First-principles data

Within SevenNet-l3i5 (machine-learned potential), Ta3Al3C5 [P63/mmc] is found to have a bulk modulus B of 208 GPa. Within PBE, ZnHgSeTe [P3m1] (lattice fixed to that of CdHgSeTe) is found to have a bulk modulus B of 24 GPa. Ca3VO4 [Pm-3m] was studied in r2SCAN, where its bulk modulus B equals 130 GPa. Within RPBE, Ba2PbSnO6 [Fm-3m] is found to have a bulk modulus B of 94 GPa.